First-principles data

gas-phase dissociative electron attachment e⁻ + Ta(NtBu)(NEtMe)3 → Ta(NtBu)(NEtMe)2⁻ + NEtMe / ωB97M-V//ωB97X-D3(BJ) (remark: not checked against measurements) / thermodynamic energy threshold E_thr at 0 K: 3.46 eV